Compound  Symmetry  System  Theory  Remark  ²⁹Si isotropic hyperfine coupling constant [MHz]  Anisotropic HF interaction constant b for ²⁹Si (defined by A∥ = a + 2b) [MHz]
4H-SiC  -  vacancy–Ga complex (VC–GaSi), 4H polytype, charge 0, spin 1/2, on the hexagonal site of Si and the quasi-cubic site of C, about Cs symmetry, nucleus: Si with 3 C at 1.87 to 1.89 Å, with the most spin  PBEsol on HSE06 geometries  the isotropic part lacks core polarization  -345  -40.2
alpha-quartz SiO<sub>2</sub>  -  K–Al complex (K<sub>i</sub>–Al<sub>Si</sub>), charge +1, spin 1/2, about C1 symmetry, nucleus: Si with 4 O at 1.60 to 1.63 Å, 3.47 Å from the atom with the most spin  DFT-HSE06  HSE06, which gave the structure, may spread the hole too far; the isotropic part lacks core polarization  13.0  0.46
c-Si  -  Sn–Au complex (SnSi–AuSi), charge 0, spin 1/2, about Cs symmetry, nucleus: Si with 4 Si at 2.32 to 2.36 Å, 4.7 Å from the atom with the most spin, mean of 2 alike  DFT-HSE06  the isotropic part lacks core polarization  -14.0  -2.80
zinc-blende Si<sub>0.5</sub>Ge<sub>0.5</sub>  No. 216  Si-site Pd (PdSi), an ordered alloy, charge +1, spin 1/2, about C3v symmetry, nucleus: Si with 4 Ge at 2.40 Å, 5.99 Å from the atom with the most spin, mean of 3 alike  DFT-HSE06  sensitive to the k-mesh; the isotropic part lacks core polarization  -7.59  -1.88
β-Si3N4  P63/m  Cd on Si's site, charge -1, spin 1/2, about Cs symmetry, nucleus: Si with 4 N at 1.73 to 1.74 Å, 3.3 Å from the atom with the most spin, mean of 2 alike  PBEsol on HSE06 geometries  the isotropic part lacks core polarization  3.16  -0.38
zircon-type HfSiO<sub>4</sub>  -  Hf-site Co (CoHf), charge -3, spin 1, about C2v symmetry, nucleus: Si with 4 O at 1.59 to 1.64 Å, 3.77 Å from the atom with the most spin, mean of 2 alike  DD-PBE0 on HSE06 geometries  the isotropic part lacks core polarization  -0.83  -0.33
sinoite (Si<sub>2</sub>N<sub>2</sub>O)  -  O–C complex (ON–CN), charge +1, spin 1/2, about C1 symmetry, nucleus: Si with 2 O at 1.59 to 1.78 Å, 1 N at 1.69 Å and 1 C at 1.79 Å, 1.79 Å from the atom with the most spin  r2SCAN on HSE06 geometries  the isotropic part lacks core polarization  46.1  -1.41